Calculated properties

Formula	Space group	System	experiment	Functional	Result
fcc Re	-	-	Re (P63/mmc): shear modulus = 178.6 GPa; Re (hcp, P63/mmc): Young's modulus = 463 GPa, Poisson's ratio = 0.26	SevenNet-l3i5 (machine-learned potential)	shear modulus (Hill average) 96.86 GPa; Young's modulus (Hill average) 267.1 GPa; elastic constant C11 455.1 GPa; elastic constant C12 324.6 GPa; elastic constant C44 126.2 GPa; Poisson's ratio (Hill average) 0.379
BaSe$_{3}$	P$\bar{4}$2$_{1}$m, no. 113	-	-	PET-OMAD-S (machine-learned potential)	shear modulus (Hill average) 21.84 GPa; Young's modulus (Hill average) 54.11 GPa; elastic constant C11 56.95 GPa; elastic constant C12 34.26 GPa; elastic constant C13 20.59 GPa; elastic constant C33 49.93 GPa
Ga2BP3	P3m1	-	-	PET-MAD-S 1.6 (machine-learned potential)	shear modulus (Hill average) 67.65 GPa; Young's modulus (Hill average) 165.7 GPa; elastic constant C11 188.5 GPa; elastic constant C12 54.69 GPa; elastic constant C13 44.82 GPa; elastic constant C33 238.8 GPa
rock-salt LiBr	Fm-3m	at 5 GPa	LiBr (NaCl structure, Fm-3m) at ambient pressure: Young's modulus = 37.67 GPa (polycrystal, 298 K, Voigt-Reuss-Hill average of single-crystal constants, from single-crystal elastic constants), C11 = 39.37 GPa (single crystal, 298 K, adiabatic, ultrasonic); LiBr (NaCl type, Fm-3m) at ambient pressure: C12 = 18.9 GPa (single crystal, 300 K, adiabatic); LiBr (rock salt, Fm-3m) at ambient pressure: shear modulus = 15.06 GPa (295 K, Hill average of single-crystal elastic constants, ultrasonic pulse), C44 = 19.1 GPa (single crystal)	PBEsol	shear modulus (Hill average) 29.29 GPa; Young's modulus (Hill average) 73.39 GPa; elastic constant C11 96.95 GPa; elastic constant C12 25.75 GPa; elastic constant C44 25.70 GPa